Computed values

Within r2SCAN, Ba2Sr2Pd3 in C2/m is found to have an electrons per atom (filled shells, Ba 5p) of 6.0, a band centre from the Fermi level (filled shells, Ba 5p) of -13.91 eV, an electrons per atom (filled shells, Pd 4d) of 9.7 and a band centre from the Fermi level (filled shells, Pd 4d) of -2.59 eV.
AgAuZn6 in R-3 was studied in r2SCAN, where its electrons per atom (filled shells, Ag 4d) equals 9.9, its band centre from the Fermi level (filled shells, Ag 4d) equals -5.37 eV, its electrons per atom (filled shells, Au 5d) equals 9.8, its band centre from the Fermi level (filled shells, Au 5d) equals -5.12 eV, its electrons per atom (filled shells, Zn 3d) equals 10 and its band centre from the Fermi level (filled shells, Zn 3d) equals -7.80 eV.
Within r2SCAN, Ca8NiAu2 in C2/m is found to have an electrons per atom (filled shells, Ni 3d) of 9.2, a band centre from the Fermi level (filled shells, Ni 3d) of -1.38 eV, an electrons per atom (filled shells, Au 5d) of 9.9 and a band centre from the Fermi level (filled shells, Au 5d) of -4.80 eV.
LaSc2Ag2 in P4/mbm was studied in r2SCAN, where its electrons per atom (filled shells, La 5d) equals 2.7, its band centre from the Fermi level (filled shells, La 5d) equals -1.28 eV, its electrons per atom (filled shells, La 4f) equals 0.1, its band centre from the Fermi level (filled shells, La 4f) equals -1.01 eV, its electrons per atom (filled shells, Sc 3d) equals 1.8 and its band centre from the Fermi level (filled shells, Sc 3d) equals -1.35 eV.
Fe3CoAs8 in P2/m was studied in r2SCAN, where its electrons per atom (filled shells, Fe 3d) equals 7.0, its band centre from the Fermi level (filled shells, Fe 3d) equals -2.04 eV, its electrons per atom (filled shells, Co 3d) equals 7.9, its band centre from the Fermi level (filled shells, Co 3d) equals -2.46 eV, its electrons per atom (filled shells, As 4s) equals 1.7 and its band centre from the Fermi level (filled shells, As 4s) equals -11.37 eV.
Ga2MoO4(SeO3)2 in Pnma was studied in r2SCAN, where its electrons per atom (filled shells, Se 4p) equals 2.1, its band centre from the valence band top (filled shells, Se 4p) equals -4.64 eV, its electrons per atom (filled shells, O 2p) equals 4.8 and its band centre from the valence band top (filled shells, O 2p) equals -2.47 eV.
Ca2PtAu3Ge4 in P-4m2 was studied in r2SCAN, where its electrons per atom (filled shells, Pt 5d) equals 9.1, its band centre from the Fermi level (filled shells, Pt 5d) equals -3.49 eV, its electrons per atom (filled shells, Au 5d) equals 9.6, its band centre from the Fermi level (filled shells, Au 5d) equals -5.44 eV, its electrons per atom (filled shells, Ge 4s) equals 1.6 and its band centre from the Fermi level (filled shells, Ge 4s) equals -8.76 eV.
Within r²SCAN+rVV10, C13H8CuN4O6 in P-1 is found to have an electrons per atom (filled shells, Cu 3d) of 9.2, a band centre from the valence band top (filled shells, Cu 3d) of -2.50 eV, an electrons per atom (filled shells, C 2p) of 2.4, a band centre from the valence band top (filled shells, C 2p) of -6.17 eV, an electrons per atom (filled shells, O 2p) of 4.7 and a band centre from the valence band top (filled shells, O 2p) of -4.18 eV.
Na2HgSnI6 in R3 was studied in r²SCAN+rVV10, where its electrons per atom (filled shells, Hg 5d) equals 10, its band centre from the valence band top (filled shells, Hg 5d) equals -6.80 eV, its electrons per atom (filled shells, Sn 5s) equals 1.9, its band centre from the valence band top (filled shells, Sn 5s) equals -5.04 eV, its electrons per atom (filled shells, Sn 5p) equals 1.7 and its electrons per atom (filled shells, I 5p) equals 5.5.
Ti3Co2Zn in P4/mmm was studied in r2SCAN, where its electrons per atom (filled shells, Ti 3d) equals 3.0, its band centre from the Fermi level (filled shells, Ti 3d) equals -1.90 eV, its electrons per atom (filled shells, Co 3d) equals 7.8, its band centre from the Fermi level (filled shells, Co 3d) equals -2.55 eV, its electrons per atom (filled shells, Zn 3d) equals 9.9 and its band centre from the Fermi level (filled shells, Zn 3d) equals -7.26 eV.
Nb4GaSnC2 in P-6m2 was studied in r2SCAN, where its electrons per atom (filled shells, Nb 4d) equals 4.1, its band centre from the Fermi level (filled shells, Nb 4d) equals -3.24 eV, its electrons per atom (filled shells, Ga 4s) equals 1.1, its band centre from the Fermi level (filled shells, Ga 4s) equals -6.41 eV, its electrons per atom (filled shells, Ga 4p) equals 2.1 and its band centre from the Fermi level (filled shells, Ga 4p) equals -2.82 eV.
(NH4)2NbCl6 in Fm-3m was studied in r²SCAN+rVV10, where its electrons per atom (filled shells, Cl 3p) equals 5.5 and its band centre from the valence band top (filled shells, Cl 3p) equals -3.89 eV.